Sr3Ga2P4 (C2/c): theory against experiment

### Density
| source | value | notes |
|---|---|---|
| r²SCAN+U | 3.89 g/cm³ | calculated |
| hybrid DFT (HSE06) | 3.89 g/cm³ | calculated |
| DFT (r2SCAN) | 3.89 g/cm³ | calculated |
| r²SCAN+rVV10 | 3.94 g/cm³ | calculated |
| measured | 3.931 g/cm³ | monoclinic, single crystal, 200 K, X-ray density |